Calculations on a neutral Fe-on-Pd antisite (next to 4 Fe, 3 Ni, 3 Pd and 2 Pt) in Fe3PtPd3Ni5 [Pm] (24-atom cell, from the pure elements) with DFT-PBEsol yield a defect formation energy of 0.1 eV.

Calculations on the neutral Y vacancy in YOs3B2 [P6/mmm] (36-atom cell, from the pure elements) with DFT-r2SCAN yield a defect formation energy of 4.6 eV.

Calculations on the neutral Sn vacancy in ScSnO2 [R-3m] (28-atom cell, from the pure elements) with PET-OMAD-S (machine-learned potential) yield a defect formation energy of 1.1 eV.

With DFT (LDA), we obtain for a neutral Te-on-Se antisite (site 2 of 5) in a sheet of In5GaTeSe5 (36-atom cell, from the pure elements) (remark: doubtful: it includes the strain energy of another functional's geometry) a defect formation energy of 0.4 eV.